At the r²SCAN with a full core hole level, an O atom (neighbours In at 2.14 Å (which has 5 O), In at 2.16 Å (5 O), In at 2.18 Å (5 O), Zn at 2.29 Å (4 O)) in low-density a-InGaZnO4 (ρ = 4.75 g/cm³) (defect-free, quenched sample 3, rearranged to a lower form, 1 eV broadening, energy scale calibrated to ZnO's measured peak) (remark: not checked against measurements; a learned potential made the glass) shows an O K-edge absorption cross section at the 1st of 3 peaks of 1.06 Mb, an O K-edge XANES peak height (absolute cross section, 2nd of 3 peaks) of 0.71 Mb and a σ_peak (O K-edge XAS, peak 3 of 3) of 0.40 Mb.